Computed values

Hg₂Tb (P6/mmm) | r2SCAN+D4 (remark: 4f moments left out; the magnetic order is undecided) | largest atomic moment: 0.12 μB | magnetisation: 0.04 T | size of the spin polarisation at Fermi level: 23 %
AlYSe₃ (R3m) | a fit to the RPA's screening (on r2SCAN's bands) | inverse range of the screening: 1.21 Å⁻¹